Ge3TeSe2 in P-3m1 | r2SCAN+rVV10 | formation energy -0.16 eV per atom
Sr₂Ru₃O₁₀ in C2/m | r2SCAN+rVV10 | formation energy -1.68 eV per atom
Ce₂CoSb₄ in P4̄m2 | r2SCAN+rVV10 | formation energy -0.80 eV per atom
LaPdSn₂ in Cmcm | r2SCAN | formation energy -0.85 eV per atom
Y₃MgIn₂ in P3̄m1 | r2SCAN+rVV10 | formation energy -0.52 eV per atom
Sb₃AsS₆ in R3m | r2SCAN+rVV10 | formation energy -0.18 eV per atom
Ca5In2Sb6 in Pbam | r2SCAN | formation energy -0.94 eV per atom
RbLiCdO₂ in C2/m | r2SCAN | formation energy -1.47 eV per atom
ScMoB₄ in Immm | PBEsol | formation energy -0.78 eV per atom
CsUVO₆ in P2₁/c | r2SCAN+rVV10 | formation energy -2.96 eV per atom
CdFeO₃ in Pnma | r2SCAN | formation energy -1.34 eV per atom
CuTiPS₅ in P1̄ | HSE06+D3 | formation energy -0.74 eV per atom
FePd6Au in Fm-3m | r2SCAN | formation energy -0.08 eV per atom
HgZn3Te4 in Pmn21 | r2SCAN+rVV10 | formation energy -0.43 eV per atom
PuRu₂Si₂ in I4/mmm | r2SCAN | formation energy -0.83 eV per atom
TlAuO₂ in R3̄m | r2SCAN | formation energy -0.50 eV per atom